DFT results

Formula & Symmetry & System & Theory & Result \\
\hline
N$_6$Nb$_5$Ta & Imm2, no. 44 & -2% uniaxial strain along [001] & r2SCAN & mean density of states in a window of roughly ±0.4 eV centred on E$_F$ 0.102 states/eV per atom; strain energy per atom 7.703 meV atom⁻¹; uniaxial stress σ (positive in tension) -10.95 GPa \\
As$_3$B$_5$GaN$_3$ & P3m1, no. 156 & at 4.5 GPa & rev-vdW-DF2 & mean density of states in a window of roughly ±0.4 eV centred on E$_F$ 0.121 states/eV per atom \\
AsCsFe$_2$Si & I4mm, no. 107 & spins alternating (100) planes & optB88-vdW & mean density of states in a window of roughly ±0.4 eV centred on E$_F$ 0.841 states/eV per atom; largest on-site spin moment 1.406 Bohr magnetons \\
PVZr & Pnma, no. 62 & - & PBEsol & mean density of states in a window of roughly ±0.4 eV centred on E$_F$ 0.506 states/eV per atom \\